First-principles data

r2SCAN on r2SCAN+rVV10 geometries gives a surface Si atom (bonded to 3 Si, and to O of the adsorbate; 0.3 Å below the adsorbate-free surface's top heavy atom) beside reacted CF3COOH (split into C2F3O2 (on Si) and H (on Si)) on clean (100) surface of silicon with p(2×2) ordering of buckled dimers (coverage = 0.85/nm2) (remark: other products may be lower) a ground-state partial charge on Si from Bader analysis of 0.78 e and a final-state Bader charge of Si, including the core-hole charge of -0.22 e.
DFT (r2SCAN) gives V_Si–Hᵢ in α-quartz silicon(IV) oxide (net charge -3 e) a Bader charge on a single Si atom at 4.6 Å from the defect centre of 3.21 e, a Bader charge on a single O atom at 4.6 Å from the defect centre of -1.61 e, a Bader charge on a single O atom at 4.8 Å from the defect centre of -1.61 e, a Bader charge on a single Si atom at 5.5 Å from the defect centre of 3.18 e and a Bader charge on a single O atom at 6.1 Å from the defect centre of -1.60 e.